Computed values

| formula | symmetry | case | theory | remark | result |
|---|---|---|---|---|---|
| the gas-phase dissociative ionization e⁻ + CHF2CF2CHF2 → CHF2CF2CHF⁺ + F + 2 e⁻ | - | parent molecule: 1,1,2,2,3,3-hexafluoropropane | CCSD(T)//ωB97X-D3(BJ) | - | thermochemical threshold energy at 0 K 14.26 eV |
| pristine AlN (10-10) facet | - | N atom (in C8H24N4Ta; bonded to 2 C and Ta, and to Al of the surface; one of 2 alike) of reacted Ta(NMe2)5 (split into C8H24N4Ta (on Al and N) and C2H6N (on Al)), coverage 0.59 per nm² | r2SCAN ΔSCF on r2SCAN+rVV10 geometries | its lab check passed, but had no case like this; other products may be lower | core-level N 1s binding energy (from the vacuum level of the adsorbate-free surface, calibrated to one measured line) 404.18 eV; core-level N 1s binding-energy shift (relative to the substrate's own line) 3.07 eV; initial-state part of the N 1s shift (relative to the substrate's own line) 2.67 eV; final-state (screening) part of the N 1s shift (relative to the substrate's own line) 0.40 eV |
| RuO(EtCp) adsorbed on Ru(10-15) precovered with 11.8 O per nm² | - | 1.35 nm² cell | rev-vdW-DF2 | this method missed its lab check on clean surfaces; the layer rearranges into a higher form than its reference, and a lower one may exist; an adsorbate's ring lies on the surface, and has nearly left its metal; the search may have missed a lower arrangement of the layer; it binds differently on the clean surface | change in adsorption energy from the clean surface (positive if weaker) 2.84 eV |
| CoF2(110) | - | reaction Co* + 2 F* + Al(CH3)3(g) → Co vacancy + CoF(CH3)(g) + AlF(CH3)2(g) at a top Co atom (originally bonded to 5 F), 1.25 nm² cell | RPBE//r2SCAN+rVV10 | r2SCAN+rVV10 missed its lab check on which materials etch; its electronic state is in doubt | overall reaction energy per atom removed 1.26 eV |
| (0001) face of wurtzite-structure ZnO after hydroxylation, carrying 5.6 OH bridges per nm² | - | Cl atom (bonded to 2 F, and to O of the surface) of intact adsorbed ClF3, coverage 0.92 per nm² | PBEsol ΔSCF on r2SCAN+rVV10 geometries | its lab check passed, but had no case like this; the slab has an unscreened polarization field; partly dissociated, with a bond stretched by over 18%; the slab's own field lowers the top's lines by roughly 0.2 eV against the substrate's; at best metastable, as a reacted form is lower; a bond of the surface opens; less sure, as electrons probably drifted into a level that the hole pulls down | core-level Cl 2p3/2 binding energy (from the vacuum level of the adsorbate-free surface, calibrated to one measured line) 206.34 eV |
| Ge-I | - | defect pair of substitutional Si and an interstitial H atom (Si_{Ge}–H_{i}), at the measured lattice, charge 0, spin 1/2, about C3v symmetry, nucleus: Ge with 4 Ge at 2.44 to 2.45 Å, 7.66 Å from the atom with the most spin, mean of 3 alike | DD-PBE0 on HSE06 geometries | this charge is never the stable one; probably depends on the cell's size | net spin on the atom (in its Voronoi cell) 0.007 electrons |
| InN in the P63mc structure containing 8.9×10²⁰ silicon impurities per cubic centimeter on 2.78% of the indium lattice positions | - | periodic array of neutral dopants, at the undoped r2SCAN lattice, no spin-orbit coupling | DFT-r2SCAN | the same calculation in HSE06 missed its lab check | optical effective mass along c (undoped host with as many electrons in rigid bands) 0.402 m_e; optical effective mass perpendicular to c (undoped host with as many electrons in rigid bands) 0.440 m_e |
| amorphous mixed oxide of indium, gallium and zinc in the atomic proportions 10:1:1 | - | O atom (neighbours In at 2.05 Å (which has 4 O), Zn at 2.08 Å (5 O), In at 2.20 Å (6 O), In at 2.26 Å (6 O); 1.77 Å from the defect) at an O vacancy (charge +2; the missing O was bonded to 4 In; nearest metals In at 2.0 Å, In at 2.2 Å, In at 2.3 Å, In at 2.3 Å and Ga at 3.4 Å) | r2SCAN ΔSCF | not checked against measurements; a learned potential made the glass; without the cell's charged background, about 0.2 eV higher per unit of positive charge | core-level O 1s binding-energy shift (relative to its element's mean in the defect-free film) 0.22 eV |
| reaction Ti(N(CH3)2)3(Cp)* → Ti(N(CH3)2)2(Cp)* + N(CH3)2* on Si-terminated TiSi(210) (axes b < c < a) | - | - | optB88-vdW//rev-vdW-DF2 | this method puts whole depositions too far uphill | reaction energy (each species adsorbed separately) -1.32 eV |
| the reaction SiH2I2* → SiHI2* + H* on Si-terminated tetragonal MoSi2(112) precovered with 5.6 I per nm² | - | 1.24 nm² cell | RPBE//rev-vdW-DF2 | the barrier may be far too high, as the path may not begin at the reactant's lowest pose; the surface itself rearranges; the layer rearranges into a higher form than its reference, and a lower one may exist; the search may have missed a lower arrangement of the layer; the clean surface was searched harder than the layer | energy of the transition state less that on the clean surface, both relative to the gas 2.30 eV |
| monoclinic ZrO2 | P2_1/c, #14 | defect pair of a F-on-O substitution and a Ti-on-Zr substitution (F_{O}–Ti_{Zr}), charge 0, spin 1/2, on the O site with 3 Zr at a mean 2.09 Å, about C1 symmetry, nucleus: Zr with 7 O at 2.07 to 2.26 Å, 3.41 Å from the atom with the most spin | DD-PBE0 on HSE06 geometries | hardly checked against measurements for such a metal; the isotropic part lacks core polarization | axial ⁹¹Zr hyperfine coupling b (A∥ = a + 2b) 0.23 MHz |
| HfSiO4 | I41/amd | B on Si's site next to interstitial H, charge +1, spin 1/2, about C1 symmetry, nucleus: Si with 4 O at 1.62 to 1.63 Å, 3.2 Å from the atom with the most spin | DFT-HSE06 | - | net spin on the atom (in its Voronoi cell) -0.001 electrons |
| In-Zn-O in the amorphous phase (In:Zn at. ratio 1:5) | - | O atom (bonded to 1 In and 3 Zn; 3.43 Å from the defect) at an O vacancy with one H 2.2 Å away (charge -1; as H on metal; the missing O was bonded to 4 Zn; the metals nearest to the vacant site are Zn at 1.6 Å, Zn at 1.6 Å, Zn at 1.9 Å, Zn at 2.3 Å and Zn at 3.4 Å) | DFT-r2SCAN | not checked against measurements; a learned potential made the glass; it may ionize in a larger cell; metals trap two of the electrons, and in HSE06 such forms are almost never as stable as charge +1; without the cell's charged background, about 0.2 eV higher per unit of positive charge; with the core hole its sign may differ | initial-state O 1s binding-energy shift (relative to its element's mean in the defect-free film) 0.28 eV; initial-state O 1s binding-energy shift (relative to the same atom without the defect) -0.07 eV |
| cubic GaAs | - | interstitial C atom (C_{i}), net spin 2 μB at charge 0 and 1 μB at charge -1 | HISS | the spin is unsure; other motions may carry the capture; one vibration describes it poorly; such barriers missed their lab check, and real ones can be far lower | Marcus capture barrier (hole capture at charge -1) 0.36 eV |
| α-Al2O3 | R-3c, #167 | defect pair of a Ca-on-Al substitution and a N-on-O substitution (Ca_{Al}–N_{O}), charge 0, C1 symmetry, atom: the defect's N, with 1 O, 3 Al and 1 Ca as neighbours | DFT-r2SCAN | - | on-site force constant (stiffest axis, with all other atoms held) 30.2 eV/Å²; on-site force constant (middle axis, with all other atoms held) 23.7 eV/Å²; on-site force constant (softest axis, with all other atoms held) 22.1 eV/Å² |
| Si(001)-(2×1) slab with the remaining surface sites passivated by chlorine | - | band of the Se-H stretch of weakly hydrogen-bonded SeH bonded to Si (one mode per cell) at the reacting site after the step H2Se(g) → SeH* + H* (at the two atoms of one dimer (bare Si and bare Si)), 2.4 nm² cell | r2SCAN+rVV10 | not checked against measurements; the product may have lower forms | infrared intensity (per cell, field normal to the surface) 0.1 km/mol |